We ran DFT (r2SCAN) on ordered Zr0.5Ti0.5Au3 (space group C2/m, No. 12) and found that its elastic constant (C46) is 15.2 GPa.
We ran DFT (r2SCAN) on CuO4W (space group P21/c, No. 14) and found that its elastic constant (C44) is 129 GPa, its elastic constant (C55) is 64.0 GPa, its elastic constant (C66) is 158 GPa, its elastic constant (C15) is 12.4 GPa, its elastic constant (C25) is -40.3 GPa and its elastic constant (C35) is -26.6 GPa.
When CLa4O3 (space group Cmmm, No. 65) is calculated with DFT (r2SCAN), the elastic constant (C11) is 198 GPa, the elastic constant (C12) is 67.3 GPa, the elastic constant (C13) is 92.8 GPa, the elastic constant (C22) is 238 GPa, the elastic constant (C23) is 70.6 GPa and the elastic constant (C33) is 211 GPa.
When Cu4PdYb (space group F-43m, No. 216) is calculated with DFT (r2SCAN), the elastic constant (C11) is 189 GPa, the elastic constant (C12) is 93.4 GPa and the elastic constant (C44) is 56.0 GPa.
When LaMgPt2Ga2 (space group P-3m1) is calculated with DFT (r2SCAN), the elastic constant (C11) is 187 GPa, the elastic constant (C12) is 108 GPa, the elastic constant (C13) is 71.1 GPa, the elastic constant (C33) is 126 GPa, the elastic constant (C44) is 13.2 GPa and the elastic constant (C14) is 10.7 GPa.
We ran r2SCAN+rVV10 on S6Ti2V (space group P-1, No. 2) and found that its elastic constant (C11) is 47.9 GPa, its elastic constant (C12) is 21.6 GPa, its elastic constant (C13) is 26.3 GPa, its elastic constant (C22) is 140 GPa, its elastic constant (C23) is 21.0 GPa and its elastic constant (C33) is 109 GPa.
When In4MgSn4 (space group I4/mmm, No. 139) is calculated with DFT (r2SCAN) (remark: elastically unstable), the elastic constant (C11) is 33.5 GPa, the elastic constant (C12) is 54.0 GPa, the elastic constant (C13) is 36.9 GPa, the elastic constant (C33) is 47.2 GPa, the elastic constant (C44) is -3.0 GPa and the elastic constant (C66) is 0.9 GPa.
We ran r2SCAN+U on K2CoF4 (space group C2/m) and found that its elastic constant (C11) is 87.9 GPa, its elastic constant (C12) is 41.5 GPa, its elastic constant (C13) is 31.6 GPa, its elastic constant (C22) is 86.0 GPa, its elastic constant (C23) is 31.7 GPa and its elastic constant (C33) is 95.3 GPa.
We ran r2SCAN+rVV10 on AlBa2InSe5 (space group Cmc21, No. 36) and found that its elastic constant (C44) is 16.7 GPa, its elastic constant (C55) is 29.5 GPa and its elastic constant (C66) is 25.7 GPa.
We ran DFT (r2SCAN) on Cs2NiFe(CN)6 (space group Fm-3m) and found that its elastic constant (C11) is 137 GPa, its elastic constant (C12) is 28.8 GPa and its elastic constant (C44) is 8.5 GPa.
We ran r2SCAN+rVV10 on ordered La2AsSe0.5S0.5 (space group Imma, No. 74) and found that its elastic constant (C11) is 130 GPa, its elastic constant (C12) is 73.4 GPa, its elastic constant (C13) is 23.1 GPa, its elastic constant (C22) is 130 GPa, its elastic constant (C23) is 23.6 GPa and its elastic constant (C33) is 183 GPa.
We ran DFT (r2SCAN) on RbPd2F5 (space group Imma) and found that its elastic constant (C11) is 53.0 GPa, its elastic constant (C12) is 27.0 GPa, its elastic constant (C13) is 24.4 GPa, its elastic constant (C22) is 82.3 GPa, its elastic constant (C23) is 26.6 GPa and its elastic constant (C33) is 57.6 GPa.